{"compound": "wurtz-stannite Cu2HgSiS4", "system": "Fe_Hg, 1 out of 4", "method": "HSE06 hybrid DFT", "theoretical maximum gap around the Fermi energy [eV]": 1.879, "theoretical E_LUMO − E_HOMO [eV]": 1.879, "net spin magnetisation per cell [μ_B]": 4, "largest on-site spin moment [μ_B]": 3.554}
{"compound": "La3Si2N3O4", "space_group": "#119", "method": "HSE06 hybrid DFT", "theoretical maximum gap around the Fermi energy [eV]": 2.208, "theoretical E_LUMO − E_HOMO [eV]": 2.208}
{"compound": "In2Al5As7", "space_group": "#8", "system": "neutral As_In (site 2 of 2), 42-site supercell", "method": "B3PW91", "theoretical maximum gap around the Fermi energy [eV]": 1.554, "theoretical E_LUMO − E_HOMO [eV]": 1.554}
{"compound": "TiSn2Pt2Se10", "system": "neutral V_Se (next to 1 Pt and 2 Sn) in a sheet, 30-site supercell", "method": "HSE06 hybrid DFT", "theoretical maximum gap around the Fermi energy [eV]": 0.876, "theoretical E_LUMO − E_HOMO [eV]": 0.000}
{"compound": "BiAlO3", "space_group": "P4mm", "method": "DFT (PBEsol)", "theoretical maximum gap around the Fermi energy [eV]": 1.843, "theoretical E_LUMO − E_HOMO [eV]": 1.843}
{"compound": "Sr2HfTe4", "space_group": "#55", "method": "r2SCANh", "theoretical maximum gap around the Fermi energy [eV]": 1.193, "theoretical E_LUMO − E_HOMO [eV]": 1.193}
{"compound": "LiLuSTe", "space_group": "P3m1", "system": "As substituting for Te, 1 in 9", "method": "HSE06 hybrid DFT", "theoretical maximum gap around the Fermi energy [eV]": 2.246, "theoretical E_LUMO − E_HOMO [eV]": 0.000}
{"compound": "ZnGa2SiAs4", "space_group": "#121", "system": "In_Ga, 1 out of 10", "method": "SG4", "theoretical maximum gap around the Fermi energy [eV]": 0.734, "theoretical E_LUMO − E_HOMO [eV]": 0.734}